Calculations on a RbSnCl3(100) slab in P21/m (11.0 Å thick film) with HSE06 hybrid DFT yield a calculated E_g of 4.25 eV.

Calculations on InAlGaN3 in Pmn21 with PET-MAD-S 1.6+D3(BJ) (machine-learned potential) yield an E_form of -0.81 eV atom⁻¹.

With r2SCAN meta-GGA, we obtain for Lu_Sc (12-fold site) in Sc6MoAs2 in P-62m (1 in every 18 substituted) a DOS near E_F (about ±0.4 eV) of 0.660 states/eV per atom.

With r2SCAN+SOC, we obtain for a Ta6V7(10-11) slab in R-3m (12.8 Å thick film) a DOS near E_F (about ±0.2 eV) of 1.049 states/eV per atom.

Calculations on a RbVCl6(010) slab in C2/m (10.3 Å thick film) with DFT (PBEsol) yield an ionisation energy of 7.15 eV.

Calculations on neutral Bi_Pt in Pt2SnBi in P-6m2 (vs. pure elements, 32 atoms/cell) with r2SCAN+D3(BJ) yield a ΔE_f of 2.88 eV.

With r2SCAN meta-GGA, we obtain for Ni_Cu in YCu4Al2 in I4/mmm (1 in every 16 substituted) a unit-cell edge length a of 6.340 Å, a c-axis length of 5.106 Å, an average distance from the dopant site to its 11 nearest neighbors of 2.687 Å and a lattice volume change on a per-atom basis of -0.422 %.

With DFT (PBEsol), we obtain for Ca6S5 in C2/m a mean atomic volume of 24.2 A^3/atom.

Calculations on a Cr5Fe3(010) slab in Cmmm (7.9 Å thick film) with EV93 (remark: doubtful: the cells may be in different spin or electronic states, so their differences needn't come from the stated change) yield a DOS near E_F (about ±0.2 eV) of 1.064 states/eV per atom, a DOS spin polarization near E_F of -3.36 % and a maximum spin magnetic moment on a single atom of 2.608 μB.

With r2SCAN0, we obtain for Cd4Hg3Te7 in C2 a calculated largest E_g near the Fermi energy of 1.505 eV and a calculated energy gap between occupied and unoccupied states of 1.505 eV.

Calculations on Cr3Si-type Ta3Pt with TPSS (remark: doubtful: it includes the strain energy of another functional's geometry) yield an E_form of -0.39 eV atom⁻¹.

With DFT (PBEsol), we obtain for Na_Nb in cubic Laves phase NbCr2 (1 in every 8 substituted) a substitution energy of 3.68 eV.

With HSEsol, we obtain for Mg substituting for Cr in L12 CrPt3 in Pm-3m (1 in 8) a maximum spin magnetic moment on a single atom of 3.365 μB.

With HSE06 hybrid DFT, we obtain for an ordered In0.4Ga0.6Sb(100) slab in I-4m2 (8.9 Å thick film) a γ_surf of 0.46 J/m².

Calculations on the (110) surface of LaIrAl2 in Cmcm (7.8 Å film) with optB88-vdW yield a vacuum work function of 3.96 eV.

Calculations on a film, in (110) orientation, of Cs2Rh2NiS4 (thickness t ≈ 8 Å (ordered-cell indices), Te substitution at the outermost S sites) with DFT (PBEsol) yield a vacuum work function of 3.66 eV.